First-principles data

Calculations on a Ga atom (bonded to 6 O; 3.15 Å from the defect) at interstitial H (charge -1; as H on metal; nearest metals In at 1.7 Å, In at 2.3 Å, Ga at 3.0 Å, In at 3.1 Å and Ga at 3.1 Å) in a-In-Ga-O (cation ratio In:Ga = 1:2) with HSE06 on r2SCAN geometries (remark: such values missed their lab check; a learned potential made the glass; usually not the lowest form at this charge) yield a ⁷¹Ga NMR quadrupolar coupling parameter C_Q of 23.8 MHz.